With r²SCAN+rVV10, we obtain for KFr2At3 (#164) a ⟨q_Bader⟩(Fr) of 0.79 e, a ⟨q_Bader⟩(K) of 0.83 e and a ⟨q_Bader⟩(At) of -0.80 e. With r²SCAN, we obtain for RhTiSrP2 (#119) a Ti quadrupolar coupling constant C_Q (absolute value) of 24.5 MHz, a frequency of the uppermost Ti NQR line of 5.25 MHz, a V_zz at the Rh nucleus of 5.01 ×10²¹ V/m², an EFG asymmetry (Rh) of 0.00, a V_zz at the P nucleus of 4.55 ×10²¹ V/m² and an EFG asymmetry (P) of 0.76. With r²SCAN+rVV10, we obtain for GaBa3O (#62) a C44 of 17.2 GPa, a C55 of 15.8 GPa and a C66 of 17.3 GPa. With r²SCAN+rVV10, we obtain for C3H3AgN2 (#61) a ΔE_f of 0.13 eV/atom. With r²SCAN+rVV10 shifted to the HSE06 gap, we obtain for InNaGeTe4 (#82) a refractive index in the long-wavelength limit of 2.79, a high-frequency relative permittivity of 7.76, a n(589 nm) of 3.33, a birefringence in the long-wavelength limit of 0.146, a birefringence at 589 nm of 0.158 and a direct absorption onset at α = 1 μm⁻¹ of 2.23 eV. With r²SCAN, we obtain for AlMgF5 (#15) an Al quadrupolar coupling constant C_Q (absolute value) of 6.53 MHz and a frequency of the uppermost Al NQR line of 1.87 MHz. With r²SCAN, we obtain for CuNi5Co2 (#71) an imaginary part of the interband dielectric function at 3 eV of 13 and an imaginary part of the interband dielectric function at 5 eV of 4.1. With r²SCAN+rVV10, we obtain for Cs2SiTeS2 (#12) an electron eff. mass (13° off the (100) normal) of 0.86 m_0, an effective mass m_n* for electrons 13° away from the c axis of 4.1 m_0 and an effective electron mass in the b direction of 4.2 m_0. Calculations on Eu2YbAsCl3 (P4/mmm) with r²SCAN+rVV10 yield a magnetic moment per atom of 2.00 Bohr magnetons per atom. With r²SCAN, we obtain for In5V2Ti4 (#10) an In 5p electron count per atom (filled states) of 2.3 and an occupied In 5p band center relative to the Fermi level of -3.07 eV. Calculations on K4H3Cl (#65) with r²SCAN+rVV10 yield a V_zz at the Cl nucleus of -0.56 ×10²¹ V/m², an EFG asymmetry (Cl) of 0.93, a Cl quadrupolar coupling constant C_Q (absolute value) of 1.11 MHz and a frequency of the uppermost Cl NQR line of 0.627 MHz. Calculations on MgBi2PbO6 (#146) with r²SCAN yield a ⟨q_Bader⟩(Pb) of 2.09 e, a ⟨q_Bader⟩(Bi) of 1.91 e, a ⟨q_Bader⟩(Mg) of 1.76 e and a ⟨q_Bader⟩(O) of -1.28 e. Calculations on UAlBa2O6 (#225) with r²SCAN+U yield a highest spin moment in any atom-centred sphere of 0.89 μB. With r²SCAN+rVV10, we obtain for Y5GeBi4 (#87) a volume of 29.9 Å³/atom. With r²SCAN+rVV10, we obtain for MnH2Te2 (C2/m) a V_zz at the Mn nucleus of -0.82 ×10²¹ V/m², an EFG asymmetry (Mn) of 0.10, a Mn quadrupolar coupling constant C_Q (absolute value) of 6.52 MHz, a frequency of the uppermost Mn NQR line of 1.95 MHz, a V_zz at the H nucleus of 3.22 ×10²¹ V/m² and an EFG asymmetry (H) of 0.00. Calculations on PdLuNaO3 (#12) with r²SCAN shifted to the HSE06 gap yield a calculated optical absorption onset relative to E_g of 0.53 eV, a direct absorption onset at α = 10 μm⁻¹ of 3.20 eV, an α at 589 nm (direct transitions only) of 0.00 per μm and a photovoltaic efficiency limit of a 0.5 μm film from direct optical transitions of 7.0 %. With r²SCAN, we obtain for Co3FeTa2 (#166) a slope of ln(magnetic moment) vs. ln(volume) of 1.84 and a bulk modulus of 204 GPa. Calculations on MoNb2Ti6 (#164) with r²SCAN yield a ħω_p of 3.64 eV, an rms band velocity at the Fermi level of 2.64 ×10⁵ m/s, a ρ_0 × λ of 10.7 ×10⁻¹⁶ Ω m², a minimum plasma frequency of 3.57 eV, a largest principal value of ω_p of 3.79 eV and a product of bulk resistivity and mean free path (ρ_0λ) along the optimal axis of 10.5 ×10⁻¹⁶ Ω m². With r²SCAN, we obtain for AlHgCsF6 (#74) an energy spacing of the two uppermost valence bands of 0.47 eV. Calculations on Zn4FrP3 (#123) with r²SCAN yield an energy above hull (E_hull) of 0.0 meV/atom, a density of 5.48 g/cm3 and a DFT+SOC formation energy of -0.399 eV/atom. With r²SCAN, we obtain for Cu2Pt8Co (#12) a magnetic moment per atom of 0.31 Bohr magnetons per atom. Calculations on NbRb2Br4Cl2 (#139) with r²SCAN+rVV10 yield an energy above hull (E_hull) of 0.0 meV/atom, a crystal binding energy relative to isolated atoms of 3.58 eV/atom and a density of 3.93 g/cm3. With r²SCAN, we obtain for TcAcBaN4 (#11) an electron DOS effective mass of 1.6 m_0, an electron effective density of states (Nc) at 300 K of 4.9e+19 cm^-3, an energy difference between the first and second conduction bands of 0.62 eV, a hole eff. mass of 4.2 m_0, a valence band DOS mass of 12 m_0 and a N_V (300 K) of 1e+21 cm^-3. Calculations on CeRb2Cs3F9 (#164) with r²SCAN shifted to the HSE06 gap yield a direct absorption onset at α = 1 μm⁻¹ of 4.44 eV, a calculated optical absorption onset relative to E_g of 0.63 eV, a direct absorption onset at α = 10 μm⁻¹ of 6.11 eV, an α at 589 nm (direct transitions only) of 0.00 per μm and a photovoltaic efficiency limit of a 0.5 μm film from direct optical transitions of 0.0 %.